crystal	symmetry	method	result
caesium tellurate	I4/mmm	PBEsol	elastic constant C33 34.70 GPa; elastic constant C44 15.94 GPa; Poisson's ratio (Hill average) 0.209; longitudinal speed of sound in a polycrystal 3.689 km/s; transverse speed of sound in a polycrystal 2.236 km/s; elastic Debye temperature 280.7 K
Ti4ZnInN2	P-6m2	PBEsol	elastic constant C33 259.9 GPa; elastic constant C44 104.0 GPa; Poisson's ratio (Hill average) 0.226; longitudinal speed of sound in a polycrystal 6.754 km/s; transverse speed of sound in a polycrystal 4.020 km/s; elastic Debye temperature 558.1 K
Sr3CaCl8	I4/mmm	PBEsol	elastic constant C33 77.70 GPa; elastic constant C44 8.87 GPa; Poisson's ratio (Hill average) 0.338; longitudinal speed of sound in a polycrystal 4.382 km/s; transverse speed of sound in a polycrystal 2.169 km/s; elastic Debye temperature 242.7 K
CaHfPt2Sn	I-4m2	rev-vdW-DF2	elastic constant C33 178.1 GPa; elastic constant C44 25.23 GPa; Poisson's ratio (Hill average) 0.384; longitudinal speed of sound in a polycrystal 3.667 km/s; transverse speed of sound in a polycrystal 1.590 km/s; elastic Debye temperature 190.0 K
Pb3MgS2Se2	R3m	PBEsol	elastic constant C33 90.33 GPa; elastic constant C44 43.58 GPa; Poisson's ratio (Hill average) 0.286; longitudinal speed of sound in a polycrystal 3.709 km/s; transverse speed of sound in a polycrystal 2.032 km/s; elastic Debye temperature 230.7 K
Ir7Rh2	P-31m	HSE06	elastic constant C33 746.6 GPa; elastic constant C44 217.3 GPa; Poisson's ratio (Hill average) 0.237; longitudinal speed of sound in a polycrystal 5.804 km/s; transverse speed of sound in a polycrystal 3.409 km/s; elastic Debye temperature 468.3 K
HfV2N	P4/nmm	PBEsol	elastic constant C33 379.9 GPa; elastic constant C44 30.09 GPa; Poisson's ratio (Hill average) 0.355; longitudinal speed of sound in a polycrystal 5.768 km/s; transverse speed of sound in a polycrystal 2.732 km/s; elastic Debye temperature 394.3 K
In3AlAs4	I-42m	PBEsol	elastic constant C33 85.29 GPa; elastic constant C44 39.01 GPa; Poisson's ratio (Hill average) 0.288; Vickers hardness (empirical estimate) 4.454 GPa; longitudinal speed of sound in a polycrystal 4.361 km/s; transverse speed of sound in a polycrystal 2.380 km/s
PbCd3Se4	I-42m	PBEsol	elastic constant C33 53.48 GPa; elastic constant C44 4.54 GPa; Poisson's ratio (Hill average) 0.439; longitudinal speed of sound in a polycrystal 3.049 km/s; transverse speed of sound in a polycrystal 1.007 km/s; elastic Debye temperature 109.1 K
Ta3NbTi2C6	P3m1	PBEsol	elastic constant C33 563.0 GPa; elastic constant C44 249.2 GPa; Poisson's ratio (Hill average) 0.206; longitudinal speed of sound in a polycrystal 7.666 km/s; transverse speed of sound in a polycrystal 4.664 km/s; elastic Debye temperature 697.7 K
Sc2PAs	R-3m	r²SCAN	elastic constant C33 167.3 GPa; elastic constant C44 76.69 GPa; Poisson's ratio (Hill average) 0.226; longitudinal speed of sound in a polycrystal 6.665 km/s; transverse speed of sound in a polycrystal 3.964 km/s; elastic Debye temperature 483.8 K
LaAuZn2Ge	I4mm	PBEsol	elastic constant C33 127.0 GPa; elastic constant C44 42.29 GPa; Drude plasma energy (mean over directions) 4.551 eV; Drude plasma energy (in the basal plane) 4.607 eV; Drude plasma energy (along c) 4.436 eV; resistivity times mean free path, ρλ (mean over directions) 15.38 10⁻¹⁶ Ω m²
WVC2	P31m	HSE06	elastic constant C33 680.1 GPa; elastic constant C44 125.5 GPa; Poisson's ratio (Hill average) 0.297; longitudinal speed of sound in a polycrystal 7.001 km/s; transverse speed of sound in a polycrystal 3.764 km/s; elastic Debye temperature 575.3 K
Zr3W2	I4/mmm	PBEsol	elastic constant C33 173.9 GPa; elastic constant C44 30.05 GPa; Poisson's ratio (Hill average) 0.375; longitudinal speed of sound in a polycrystal 4.057 km/s; transverse speed of sound in a polycrystal 1.816 km/s; elastic Debye temperature 228.3 K
InGeSb	R-3m	PBEsol	elastic constant C33 103.3 GPa; elastic constant C44 18.71 GPa; Poisson's ratio (Hill average) 0.318; Vickers hardness (empirical estimate) 2.832 GPa; longitudinal speed of sound in a polycrystal 3.548 km/s; transverse speed of sound in a polycrystal 1.833 km/s
ScZrSi2As2	P4mm	HSE06	elastic constant C33 178.0 GPa; elastic constant C44 31.29 GPa; Poisson's ratio (Hill average) 0.287; longitudinal speed of sound in a polycrystal 5.859 km/s; transverse speed of sound in a polycrystal 3.202 km/s; elastic Debye temperature 405.0 K
TiNiGe	P-62m	HSE06	elastic constant C33 258.3 GPa; elastic constant C44 119.2 GPa; highest zone-centre vibration of the computed cell 318.3 cm⁻¹; Poisson's ratio (Hill average) 0.289; longitudinal speed of sound in a polycrystal 6.290 km/s; transverse speed of sound in a polycrystal 3.425 km/s
Ir2PdZn4	I4/mmm	PBEsol	elastic constant C33 255.1 GPa; elastic constant C44 104.0 GPa; Poisson's ratio (Hill average) 0.313; longitudinal speed of sound in a polycrystal 4.775 km/s; transverse speed of sound in a polycrystal 2.493 km/s; elastic Debye temperature 337.9 K
MgZr2Rh3	P4/mmm	PBEsol	elastic constant C33 228.3 GPa; elastic constant C44 53.97 GPa; Drude plasma energy (mean over directions) 4.093 eV; Drude plasma energy (in the basal plane) 4.588 eV; Drude plasma energy (along c) 2.853 eV; resistivity times mean free path, ρλ (mean over directions) 13.52 10⁻¹⁶ Ω m²
Sc2HfZnN	P4/mmm	PBEsol	elastic constant C33 325.3 GPa; elastic constant C44 89.99 GPa; Drude plasma energy (mean over directions) 3.253 eV; Drude plasma energy (in the basal plane) 2.903 eV; Drude plasma energy (along c) 3.859 eV; resistivity times mean free path, ρλ (mean over directions) 19.95 10⁻¹⁶ Ω m²
Ba2AuCuAl6	R-3m	PBEsol	elastic constant C33 103.2 GPa; elastic constant C44 24.74 GPa; Poisson's ratio (Hill average) 0.286; longitudinal speed of sound in a polycrystal 4.481 km/s; transverse speed of sound in a polycrystal 2.452 km/s; elastic Debye temperature 286.6 K
Sc4Pt3	R-3m	PBEsol	elastic constant C33 177.6 GPa; elastic constant C44 54.08 GPa; Poisson's ratio (Hill average) 0.332; longitudinal speed of sound in a polycrystal 4.394 km/s; transverse speed of sound in a polycrystal 2.206 km/s; elastic Debye temperature 275.9 K
SrIn2P2	R-3m	PBEsol	elastic constant C33 103.3 GPa; elastic constant C44 33.02 GPa; Poisson's ratio (Hill average) 0.240; longitudinal speed of sound in a polycrystal 4.594 km/s; transverse speed of sound in a polycrystal 2.686 km/s; elastic Debye temperature 300.4 K
Ti4IrAg	P4/mmm	HSE06	elastic constant C33 178.6 GPa; elastic constant C44 100.5 GPa; Poisson's ratio (Hill average) 0.263; longitudinal speed of sound in a polycrystal 5.593 km/s; transverse speed of sound in a polycrystal 3.170 km/s; elastic Debye temperature 414.1 K